Calculated properties

Compound & Symmetry & System & Method & Result \\
\hline
Cs1 S2 Y1 & R$\bar{3}$m & - & hybrid DFT (HSE06) & calculated band gap 3.11 eV \\
orthorhombic BaSi$_2$ & - & +2.4% equibiaxial strain in (100) & DFT (PBEsol) & hole effective mass (harmonic mean over directions) 0.483 m_0; strain energy per atom 6.620 meV per atom; mean biaxial stress (tension positive) 1.549 GPa \\
TlAuCdS2 & P2/c & on the lattice of TlAgCdS2 & hybrid DFT (HSE06) & calculated band gap 1.49 eV \\
Ca1 Ge1 Hg1 & P6$_3$/mmc & - & PET-MAD-S 1.6 (machine-learned potential) & formation energy per atom -0.50 eV atom⁻¹ \\
Mg6 Se8 Ti1 & Fm$\bar{3}$m & - & DD-RSH-CAM & calculated band gap 2.23 eV \\
Hf1 Hg1 Zr4 & P4/mmm & same cell size and shape as HfZr$_4$Zn & DFT (PBEsol) & density of electronic states g(E) within roughly 0.2 eV on either side of the Fermi level 1.067 states/eV per atom; G$_{VRH}$ 36.27 GPa; E$_{Hill}$ 99.02 GPa; second-order elastic constant C$_{11}$ 174.8 GPa; second-order elastic constant C$_{12}$ 71.01 GPa; second-order elastic constant C$_{13}$ 115.2 GPa \\
GePBr & P63mc & at 1 GPa & r²SCAN+D3(BJ) & calculated band gap 0.28 eV \\
Ruddlesden-Popper Ba$_4$Zr$_3$S$_{10}$ & I4/mmm & +3% uniaxial strain parallel to [110] & CHGNet 0.3.0 (machine-learned potential) & strain energy per atom 3.104 meV per atom; uniaxial stress (tension positive) 1.139 GPa \\